Computed values

At the binary-encounter-Bethe (BEB) theory on Hartree-Fock orbitals with an ωB97M-V threshold level, gaseous HOBr (name: hypobromous acid) (remark: not checked against measurements) shows a total electron-impact ionization cross section at 100 eV of 5.49 Å², a total electron-impact ionization cross section at 200 eV of 4.38 Å², a total electron-impact ionization cross section at 500 eV of 2.58 Å² and a total electron-impact ionization cross section at 1000 eV of 1.57 Å².